According to MACE-MPA-0 (machine-learned potential), CrB-type MoB (+0.8% (001) biaxial strain) has an E(ε) − E(0) of 2.830 meV atom⁻¹ and a direction-averaged in-plane stress σ_ip (positive for tension) of 5.361 GPa.